Q: What does DFT (PBEsol) give for the (010) surface of InAlSe2 in P-1 (5.0 Å film)?
A: The ionization energy is 5.2 eV.

Q: What does r2SCAN+D3(BJ)-ATM give for the (100) surface of strontium tin sulfide (SrSnS₂) in P2₁/m, no. 11 (film 8.4 angstroms in thickness)?
A: The ionization energy is 4.6 eV.